Calculated properties

| Formula | Symmetry | Method | E_f [eV per atom] |
|---|---|---|---|
| NaCeIn2Br6 | R3 | r2SCAN+U | -1.5 |